Au2In2La in I4/mmm | AM05 | electronic DOS in a window of about ±0.2 eV centered on the Fermi energy 0.532 states/eV per atom